| Formula | Symmetry | Case | Functional | Remark | Substitution energy E_sub [eV] |
|---|---|---|---|---|---|
| InGaPSb | P3m1 | S substituting for P, 1 in 9 | r²SCAN | doubtful | 0.1 |
| SnSi2Ge3 | P-4m2 | Sb substituting for Ge (site 2 of 4), 1 in 12 | HSE | - | 1.0 |